Computed values

crystal & case & method & remark & result \\
\hline
a-Al2O3 (7.2 OH/nm²) & reaction O-H* + HfI4 → O-HfI3* + HI, at a gas pressure of 10 Pa, in a 1.11 nm² simulation cell & transition-state theory on ωB97M-V//r2SCAN+rVV10 & r2SCAN+rVV10 missed its lab check on sticking probabilities; a higher saddle may lie on the way; a lower path may exist; includes a surface proton's move; one patch of a glass that a learned potential made; other bonds change too; the slab has a lower form & Arrhenius activation energy for reaction from the adsorbed state (250 °C) 1.02 eV; log k (base 10, k in s⁻¹) for the surface reaction from the adsorbed state at 250 °C 2.6 \\
a-SiO2 (4.1 OH/nm²) & reaction O-H* + Ru(tmm)(CO)3 → O-Ru(CO)3(tmm·H)* (Ru(tmm)(CO)3 = tricarbonyl(trimethylenemethane)ruthenium) at a full inhibitor layer of (tert-butyl)(dimethylamino)dimethylsilane (bound by SiMe2(tBu)(NMe2) + H* → SiC6H15* + C2H7N; 2.1 per nm²), less one molecule per cell,, at a gas pressure of 10 Pa, in a 1.45 nm² simulation cell & transition-state theory on rev-vdW-DF2//r2SCAN+rVV10 & not checked against measurements; from a constrained structure, not a true saddle; one patch of a glass that a learned potential made; the slab has a lower form; with estimated vibrations & Arrhenius activation energy for reaction from the adsorbed state (250 °C) 1.14 eV; log k (base 10, k in s⁻¹) for the surface reaction from the adsorbed state at 250 °C 0.9; log10(k_rev/s⁻¹) at 250 °C 4.9; log10 of the forward turnover frequency in s⁻¹ at 250 °C, neglecting the reverse reaction -8.2 \\
a-HfO2 (6.7 OH/nm²) & reaction C6H5S* + H2O → PhSH + OH* at a full inhibitor layer of benzenethiol (bound by PhSH + OH* → C6H5S* + H2O; 4.2 per nm²), at a gas pressure of 10 Pa, in a 1.19 nm² simulation cell & transition-state theory on ωB97M-V//r2SCAN+rVV10 & r2SCAN+rVV10 missed its lab check on layers' densities and losses; a higher saddle may lie on the way; an unconfirmed saddle; one patch of a glass that a learned potential made; the top comes before the co-reactant splits; with estimated vibrations & Arrhenius activation energy for reaction from the adsorbed state (250 °C) 1.44 eV; log k (base 10, k in s⁻¹) for the surface reaction from the adsorbed state at 250 °C 1.4; log10(k_rev/s⁻¹) at 250 °C 3.8; log10 of the reactive uptake coefficient at 250 °C -5.1 \\
clean Ru(0001) surface & reaction RuO4 → RuO3* + O* at a full inhibitor layer of HCOOH (bound by HCOOH → CHO2* + ½ H2; 7.6 per nm²), less one molecule per cell,, at a gas pressure of 10 Pa, in a 1.57 nm² simulation cell & transition-state theory on r2SCAN+rVV10 & not checked against measurements; its electronic state is in doubt; the inhibitors move aside, over an unknown barrier; with estimated vibrations & Arrhenius activation energy for reaction from the adsorbed state (250 °C) 0.91 eV; log10 of the first-order pre-exponential factor for reaction of the adsorbed species in s⁻¹ at 250 °C 13.2; log k (base 10, k in s⁻¹) for the surface reaction from the adsorbed state at 250 °C 4.4; log10(k_rev/s⁻¹) at 250 °C 6.8; log10 of the forward turnover frequency in s⁻¹ at 250 °C, neglecting the reverse reaction 4.0 \\
clean W(110) surface & reaction MoCl5 → MoCl4* + Cl* at a full inhibitor layer of butanethiol (bound by BuSH → C4H9* + S* + ½ H2; 2.7 per nm²), at a gas pressure of 10 Pa, in a 1.48 nm² simulation cell & transition-state theory on rev-vdW-DF2//r2SCAN+rVV10 & not checked against measurements; its electronic state is in doubt; the inhibitors move aside, over an unknown barrier; with estimated vibrations & Arrhenius activation energy for reaction from the adsorbed state (400 °C) 0.34 eV; log k (base 10, k in s⁻¹) for the surface reaction from the adsorbed state at 400 °C 10.6; log10(k_rev/s⁻¹) at 400 °C 9.4; log10 of the forward turnover frequency in s⁻¹ at 400 °C, neglecting the reverse reaction 4.1 \\
β-Si3N4(0001) with 6.0 OH/nm² and 6.0 NH/nm² & reaction O-H* + Ru(acac)3 → O-Ru(acac)2* + Hacac (Ru(acac)3 = tris(acetylacetonato)ruthenium), at a gas pressure of 10 Pa, in a 1.50 nm² simulation cell & transition-state theory on r2SCAN+rVV10 & this method missed its lab check on sticking probabilities; a lower, reacted state exists; the saddle covers only part of the step; the slab has a lower form & Arrhenius activation energy for reaction from the adsorbed state (250 °C) 1.03 eV; log10 of the first-order pre-exponential factor for reaction of the adsorbed species in s⁻¹ at 250 °C 11.9; log k (base 10, k in s⁻¹) for the surface reaction from the adsorbed state at 250 °C 2.0; log10(k_rev/s⁻¹) at 250 °C 4.2; log10 of the reactive uptake coefficient at 250 °C -9.4 \\
bare TiN(100) & reaction C6H9* + H2 → hexyne + H* at a full inhibitor layer of 3-hexyne (bound by hexyne → C6H9* + ½ H2; 2.8 per nm²), 1.78 nm² cell, gas at 10 Pa & transition-state theory on optB88-vdW//r2SCAN+rVV10 & r2SCAN+rVV10 missed its lab check on layers' densities and losses & Arrhenius activation energy for reaction from the adsorbed state (250 °C) 0.59 eV; log k (base 10, k in s⁻¹) for the surface reaction from the adsorbed state at 250 °C 6.7; log10(k_rev/s⁻¹) at 250 °C 8.5; Arrhenius activation energy of the gaseous product's desorption step, 250 °C 0.74 eV; log10 of the first-order rate constant for desorption of the gaseous product in s⁻¹ at 250 °C 10.3; log10 of the reactive uptake coefficient at 250 °C -7.6 \\